DFT results

When NbF5 adsorbed on Si-terminated NbSi2(10-12) precovered with 9.8 H per nm² (1.53 nm² cell) is calculated with r2SCAN+rVV10//rev-vdW-DF2 (remark: the same calculation in rev-vdW-DF2 missed its lab check on clean surfaces; it may split as it lands; a ligand has nearly left the adsorbed molecule; it binds differently on the clean surface), the change in adsorption energy relative to the clean surface (positive = weaker binding) is 0.38 eV.
When C on N's site next to N on O's site in Si2N2O (Cmc21) (charge -1, spin 1/2, about C1 symmetry, nucleus: Si with 4 N at 1.62 to 1.77 Å, 4.38 Å from the atom with the most spin) is calculated with HSE06 (remark: the isotropic part lacks core polarization), the Fermi-contact hyperfine coupling a for silicon-29 is -25.2 MHz and the anisotropic part b of the silicon-29 hyperfine interaction (where A∥ = a + 2b) is -2.48 MHz.
We ran LAK with a full core hole on r2SCAN geometries on an O atom (of a hydroxyl; neighbours Ga at 1.97 Å (which has 5 O), In at 2.13 Å (4 O), In at 2.60 Å (6 O); H at 0.988 Å; 0.99 Å from the defect) at interstitial H (charge +1; as a hydroxyl; nearest metals Ga at 2.5 Å, In at 2.6 Å, In at 2.9 Å, In at 3.0 Å and In at 3.1 Å) in amorphous In-Ga oxide (In:Ga = 3:1) (1 eV broadening, energy scale calibrated to ZnO's measured peak) (remark: not checked against measurements; a learned potential made the glass) and found that its O K-edge absorption cross section at the 1st of 3 peaks is 0.90 Mb, its X-ray absorption cross-section σ at the 2nd of 3 O K-edge peaks is 1.29 Mb and its absolute height of the 3rd of 3 oxygen K-edge absorption peaks is 0.79 Mb.
When the reactant complex of the gas-phase ligand exchange MoH2(EtCp)2 + Zn(C2H5)2 → MoH(C2H5)(EtCp)2 + ZnH(C2H5) (in the singlet electronic state) is calculated with r2SCAN-D4//ωB97X-D3(BJ) (remark: not checked against measurements), the enthalpy at 298 K with respect to the infinitely separated reactants is -48.4 kJ/mol.
We ran r2SCAN-D4//ωB97X-D3(BJ) on the oxidative addition IrCl(CO)3(g) + CH3OH(g) → IrH(CH3O)Cl(CO)3(g) (remark: the same calculation in ωB97M-V missed its lab check on transition metals' reaction enthalpies) and found that its heat of reaction ΔH at 298 K is 39.7 kJ/mol.
When Mg on Ga's site next to Zn on Ga's site in wurtzite GaN (P63mc) (net spin 2 μB at charge 0 and 1 μB at charge -1) is calculated with r2SCAN (remark: depends on the cell's size; such values missed their lab check), the lattice relaxation energy in charge state 0, starting from the relaxed structure of charge state -1 is 0.16 eV, the S_HR in charge state 0, from the geometry of charge state -1 is 2.0, the effective vibrational energy ħΩ of the charge 0 state along the 0/-1 configuration coordinate is 29 meV, the lattice relaxation energy in charge state -1, starting from the relaxed structure of charge state 0 is 0.16 eV, the S_HR in charge state -1, from the geometry of charge state 0 is 2.0 and the effective vibrational energy ħΩ of the charge -1 state along the 0/-1 configuration coordinate is 32 meV.
When the reaction Si-Si + H2 → Si-H + H-Si of one molecule with one Si-Si bond in silicon-rich hydrogenated amorphous silicon nitride (SiN:H) with 13% H (modelled as Si52N56H16) (at one 2.43 Å bond picked as typical, with the attacked Si bonded to 1 H, 2 N and 1 Si, and the leaving Si to 3 N and 1 Si at angles of 91°, 98° and 145° to the bond, with the molecule beside it, before it reacts) is calculated with r2SCAN+rVV10 (remark: the glass is a bond-switching model), the distance d between the Si at the site of attack and the leaving Si is 2.43 Å, the r(Si_attacked–H_mol) for the molecule's attacking atom is 3.14 Å, the d(H_attacking–H_transferred) is 0.75 Å and the distance of the transferred hydrogen atom from the leaving silicon atom is 3.79 Å.
When H2O adsorbed on Si-terminated tetragonal WSi2(112) precovered with 14.5 O per nm² (1.24 nm² cell) is calculated with rev-vdW-DF2 (remark: the surface itself rearranges; the layer rearranges into a higher form than its reference, and a lower one may exist; the layer has a lower arrangement that the search missed; may include a further rebuilding of the surface), the nearest surface Si distance from adsorbate O is 1.84 Å and the longest O–H bond in the adsorbed species is 1.03 Å.
We ran HSE06 on N on S's site next to N on S's site in 2H-WS2 (P63/mmc) (2H polytype, at the measured lattice, charge 0, Cs symmetry) and found that its mean N–W bond length over 3 bonds for the other of the two N atoms in the defect is 2.003 Å and its mean N–W distance (one N of the defect pair to 3 W neighbours) is 2.003 Å.
When B on Si's site near the interface of SiO2 on Si0.75Ge0.25(001) strained to Si (4-coordinated site (all O) in amorphous SiO2, 1.1 Å away from interface 1) is calculated with TASK (remark: one site in one model; shallow levels aren't counted), the stable charge from the valence band maximum to the conduction band minimum of Si0.75Ge0.25 is -1 e.
We ran LC-ωPBE-D3(BJ)/SMD//B3LYP-D4 on the aqueous oxidation of the Si-B bond of SiH2(OH)-BH3⁻ (a cluster model of boron-doped silicon) by H2O2 with HCl (3 further explicit waters, etchant at 1 mol/L, its parts already together, one-step oxidation) (remark: this method missed its lab check) and found that its Gibbs energy change ΔG for forming the prereaction complex from the separated reactants at 25 °C is 4.3 kJ/mol, its Gibbs energy barrier ΔG‡ from separated reactants, new Si-O and B-O bonds, cleaved Si-B and O-O bonds and H transfer, 25 °C is 131.8 kJ/mol and its product-complex free energy at 25 °C, referenced to the free reactants is -488.3 kJ/mol.
When an ordered monolayer of the carboxylic acid C5H10O2 (R-COOH → RCOO* + ½ H2, R = butyl) on (111) face of bare iridium (4.49 molecules per square nanometre, with 2 in the computational cell) is calculated with rev-vdW-DF2 (remark: not checked against measurements), the substrate work function before coating is 5.79 eV.
We ran B3LYP-D4/C-PCM on the first intermediate in the aqueous cleavage of the Si-N bond of Si(NH2)2(OH)-NHSiH3 (a cluster model of silicon nitride) by HF2⁻ (2 further explicit waters, etchant at 1 mol/L, associative path; at this point: adduct) and found that its length of the Si–N bond to the leaving group is 1.739 Å, its Si-F bond length (entering group) is 1.721 Å and its angle subtended at the central atom by the added group and the leaving group is 90 °.
When Si2H6* dissociation to 2 SiH3* on the Mo(321) surface covered with 3.6 N(CH3)2 per nm² (supercell area of 1.11 nm²) is calculated with harmonic transition-state theory on rev-vdW-DF2 (remark: this method missed its lab check on clean surfaces' barriers; an adsorbed state may be short-lived; only a state on top of the layer, and a chemisorbed one may have been missed; it may split as it lands; the layer rearranges into a higher form than its reference, and a lower one may exist; getting through the layer probably has a higher barrier; only an estimate, as no saddle converged), the log10 k_fwd (s⁻¹) at 200 °C is 11.9, the log10 k_fwd (s⁻¹) at 300 °C is 11.6 and the log10 k_fwd (s⁻¹) at 400 °C is 11.3.
When a single lead atom on the (110) face of copper is calculated with transition-state theory on r2SCAN+rVV10 (remark: this method missed its lab check on barriers), the k_hop per path along the easiest direction (T = 25 °C) is 2.9e+08 s⁻¹, the k_hop per path along the easiest direction (T = 100 °C) is 1.5e+09 s⁻¹, the k_hop per path along the easiest direction (T = 250 °C) is 1e+10 s⁻¹ and the k_hop per path along the easiest direction (T = 400 °C) is 2.8e+10 s⁻¹.
When the reaction Hf(CH3O)(MeCp)2N* → Hf(MeCp)2N* + CH3O* on Hf/N-terminated HfN(100) is calculated with rev-vdW-DF2 (remark: this method puts whole depositions too far uphill; an adsorbate's ring lies on the surface, and has nearly left its metal), the reaction energy for separately adsorbed reactants and products is 0.13 eV.